DFT results

3C-SiC (F-43m), Cd on Si's site, charge -2 by DFT (PBEsol) (remark: from a small supercell, whose images affect the defect strongly) -> distance from Cd to C (the 4 nearest C) 2.14 Å, stretching force constant between Cd and C (the 4 nearest C) 9.0 eV/Å²